Simulation summary

According to HSE06, CaZnBiH [P3m1] has a calculated E_gap of 1.15 eV.

At the LDA level, PdTeSe [P-3m1] (superlattice period 2 + 2) shows a calculated E_gap of 0.00 eV.